Computed values

r²SCAN+rVV10 run on Bi3SbS2Se2Te2 (space group Cm) (remark: doubtful: it includes the strain energy of another functional's geometry) finished: E_mix (ref. Sb2SSeTe and Bi2SSeTe, both C2/m) = -3.596 meV/atom